Computed values

triclinic CsZnSbBrCl5 (#1)
functional: hybrid DFT (HSE06)
remark: doubtful: it includes the strain energy of another functional's geometry
energy of mixing from CsZnSbCl6 and CsZnSbBr6 in the P312 structure: -1.416 meV/atom